Relaxed structures from a DFT study of the aqueous equilibrium [TeO(C2H4NO2)(OH)4]⁻ + C2H5NO2 ⇌ [TeO2(C2H4NO2)2(OH)]⁻ + 2 H2O; ligand, in any protonation state: glycinate

They can include metastable forms and fragments. Learned potentials proposed many of the starting structures.

A dissolved species (4 C, 9 H, 2 N, 7 O and 1 Te atoms, charge -1, singlet), relaxed in B3LYP-D4 in a continuum of water:
23
pbc="F F F"
Te -0.388 1.458 -0.777
N 0.331 -0.605 -1.347
C -0.755 -1.58 -1.236
C -1.726 -1.17 -0.137
O -1.643 0.066 0.273
O -2.54 -1.964 0.316
H 1.096 -0.854 -0.68
H 0.702 -0.523 -2.299
H -1.314 -1.636 -2.18
H -0.358 -2.576 -0.994
N 1.075 1.229 0.965
C 0.798 0.386 2.145
C 1.183 -1.083 1.932
O 0.885 -1.872 2.857
O 1.79 -1.383 0.863
H 1.163 2.212 1.25
H 1.973 0.959 0.544
H 1.391 0.768 2.992
H -0.262 0.467 2.416
O 0.972 2.2 -1.791
O -1.741 1.175 -2.215
O -1.251 2.8 0.151
H -1.38 1.526 -3.049

A dissolved species (4 C, 11 H, 2 N, 8 O and 1 Te atoms, charge -1, singlet), relaxed in B3LYP-D4 in a continuum of water:
26
pbc="F F F"
Te 0.838 -0.643 0.029
N 0.139 0.165 -3.449
C -1.201 0.482 -2.902
C -1.155 1.253 -1.586
O -2.129 1.93 -1.268
O -0.077 1.174 -0.859
H 0.71 -0.443 -2.755
H 0.675 1.017 -3.654
H -1.77 1.062 -3.639
H -1.728 -0.466 -2.721
N 0.377 0.554 1.944
C -0.75 0.149 2.798
C -0.533 -1.172 3.546
O 0.589 -1.753 3.445
O -1.497 -1.57 4.239
H 0.227 1.505 1.593
H 1.255 0.57 2.474
H -0.919 0.934 3.553
H -1.655 0.076 2.183
O -0.85 -1.399 0.182
O 2.369 0.649 0.168
O 1.405 -1.283 -1.635
O 1.885 -1.858 1.148
H 0.05 -0.356 -4.33
H 2.295 1.293 -0.559
H 1.449 -1.869 2.055

A dissolved species (4 C, 11 H, 2 N, 8 O and 1 Te atoms, charge -1, singlet), relaxed in B3LYP-D4 in a continuum of water:
26
pbc="F F F"
Te -0.646 1.238 -0.064
N -1.645 -0.781 -0.109
C -2.051 -1.398 1.17
C -0.885 -2.037 1.935
O -1.158 -2.487 3.07
O 0.242 -2.093 1.363
H -1.033 -1.417 -0.638
H -2.47 -0.617 -0.698
H -2.785 -2.189 0.95
H -2.545 -0.643 1.793
N 1.233 0.142 0.118
C 2.118 -0.083 -1.039
C 3.562 -0.379 -0.581
O 3.859 -0.109 0.611
O 4.33 -0.837 -1.464
H 1.757 0.667 0.833
H 0.952 -0.766 0.574
H 1.723 -0.91 -1.641
H 2.145 0.821 -1.663
O -2.402 2.019 -0.544
O -0.475 0.835 -1.999
O 0.378 2.908 -0.291
O -0.773 1.382 1.768
H -2.799 2.416 0.252
H 0.58 3.055 -1.233
H -1.213 1.262 -2.473

A dissolved species (4 C, 9 H, 2 N, 7 O and 1 Te atoms, charge -1, singlet), relaxed in B3LYP-D4 in a continuum of water:
23
pbc="F F F"
Te -1.647 -0.32 0.028
N 0.838 1.088 -2.397
C 0.826 2.254 -1.484
C 0.881 1.849 -0.01
O 0.55 0.648 0.295
O 1.245 2.708 0.806
H 1.713 0.557 -2.316
H 0.757 1.393 -3.374
H -0.108 2.81 -1.653
H 1.67 2.914 -1.72
N -0.115 -1.95 0.451
C 0.312 -2.021 1.85
C -0.461 -1.064 2.755
O -1.309 -0.268 2.194
O -0.246 -1.08 3.967
H 0.66 -1.749 -0.187
H -0.576 -2.812 0.139
H 0.17 -3.038 2.242
H 1.375 -1.758 1.93
O -3.064 -1.495 0.249
O -1.189 -0.49 -1.784
O -2.296 1.407 0.198
H 0.013 0.417 -2.18

A dissolved species with 12 outer waters (4 C, 33 H, 2 N, 19 O and 1 Te atoms, charge -1, singlet), relaxed in B3LYP-D4 in a continuum of water:
59
pbc="F F F"
Te -0.435 -0.225 0.134
N 0.454 -2.223 -0.204
C -0.488 -3.267 0.211
C -1.377 -2.78 1.349
O -1.385 -1.488 1.559
O -2.043 -3.56 2.014
H 1.307 -2.278 0.384
H 0.7 -2.277 -1.222
H -1.134 -3.546 -0.632
H 0.058 -4.155 0.557
N 1.125 0.096 1.727
C 1.029 -0.521 3.065
C 1.411 -2.003 3.104
O 1.103 -2.622 4.152
O 2.015 -2.499 2.11
H 1.059 1.127 1.836
H 2.05 -0.099 1.303
H 1.728 0.014 3.729
H 0.018 -0.378 3.462
O 0.75 0.567 -1.083
O -1.777 -0.919 -1.109
O -1.407 1.204 0.834
H -2.09 -0.205 -1.747
O 3.904 -0.798 0.944
H 3.708 -0.789 -0.021
H 3.386 -1.548 1.304
O 0.439 2.973 1.886
H -0.354 2.491 1.556
H 0.94 3.164 1.063
O 0.075 0.232 -3.668
H 0.679 0.755 -4.217
H 0.344 0.413 -2.727
O -2.279 2.94 -1.084
H -1.898 2.353 -0.383
H -1.593 3.624 -1.279
O 1.173 -5.344 3.909
H 1.597 -5.53 3.058
H 1.189 -4.355 3.979
O -0.274 4.752 -1.621
H 0.488 4.183 -1.347
H -0.165 4.878 -2.576
O 3.105 -0.591 -1.706
H 3.618 0.042 -2.231
H 2.263 -0.119 -1.465
O 1.618 3.051 -0.653
H 1.319 2.113 -0.815
H 2.566 3.073 -0.847
O -4.111 0.854 1.278
H -3.138 0.912 1.13
H -4.475 1.582 0.732
O -2.502 0.912 -2.901
H -1.638 0.82 -3.36
H -2.416 1.724 -2.342
O 1.248 -2.291 -2.932
H 0.735 -1.564 -3.343
H 2.076 -1.839 -2.663
O -4.904 3.059 -0.364
H -3.972 3.12 -0.691
H -5.422 2.784 -1.135

A dissolved species with 12 outer waters (4 C, 35 H, 2 N, 20 O and 1 Te atoms, charge -1, singlet), relaxed in B3LYP-D4 in a continuum of water:
62
pbc="F F F"
Te 0.326 0.859 0.422
N -0.434 1.462 -3.098
C -1.834 1.657 -2.681
C -2 2.187 -1.264
O -3.111 2.535 -0.886
O -0.93 2.305 -0.514
H 0.062 0.81 -2.433
H 0.11 2.347 -3.083
H -2.331 2.355 -3.369
H -2.356 0.691 -2.74
N -0.04 2.285 2.153
C -1.071 1.942 3.145
C -0.713 0.729 4.003
O 0.442 0.236 3.929
O -1.625 0.321 4.775
H -0.273 3.173 1.697
H 0.876 2.411 2.6
H -1.207 2.802 3.821
H -2.023 1.769 2.63
O -1.176 -0.104 0.966
O 1.62 2.338 0.043
O 0.754 -0.037 -1.169
O 1.647 -0.05 1.568
H -0.395 1.03 -4.048
H 2.539 1.963 0.115
H 1.295 -0.002 2.503
O -2.744 -1.254 -0.962
H -2.181 -0.783 -0.299
H -2.131 -1.883 -1.371
O 2.101 -3.396 1.486
H 2.125 -4.275 1.892
H 1.138 -3.159 1.441
O -0.456 -0.049 -5.488
H -0.61 -0.93 -5.059
H 0.412 -0.123 -5.913
O -0.539 -2.778 1.106
H -0.742 -1.815 1.205
H -0.473 -2.871 0.132
O -4.105 1.473 4.852
H -4.416 1.333 5.758
H -3.203 1.066 4.83
O 1.281 3.657 -2.382
H 2.148 3.701 -2.81
H 1.442 3.197 -1.524
O -0.02 -2.534 -1.689
H 0.201 -1.586 -1.47
H 0.86 -2.978 -1.643
O -1.016 -2.397 -4.214
H -0.738 -3.196 -4.687
H -0.624 -2.482 -3.305
O 2.604 -3.393 -1.264
H 2.946 -2.488 -1.438
H 2.499 -3.433 -0.284
O 3.275 -0.687 -1.695
H 2.333 -0.39 -1.534
H 3.477 -0.431 -2.607
O -1.119 -1.879 6.314
H -1.294 -1.081 5.753
H -1.974 -2.087 6.717
O 4.006 0.986 0.404
H 3.928 0.413 -0.393
H 3.451 0.516 1.059
